{"compound": "TiVSi4", "space_group": "F222", "system": "+1% biaxial strain in the (100) plane", "method": "DFT-LDA", "density of states N(E) averaged over approximately EF ± 0.2 eV [states/eV per atom]": 0.350}
{"compound": "Cd2SSe", "space_group": "R-3m, #166", "system": "-1.6% biaxial strain in the (0001) plane", "method": "PBE+D3", "V/N [A^3/atom]": 21.3}
{"compound": "WMoS3O", "space_group": "Imm2, #44", "method": "CHGNet 0.3.0 (machine-learned potential)", "remark": "doubtful", "V/N [A^3/atom]": 17.5}
{"compound": "VAl", "space_group": "P4/mmm, #123", "method": "SevenNet-l3i5 (machine-learned potential)", "lowest zone-centre optic mode frequency (negative when imaginary) [cm^-1]": 236.3}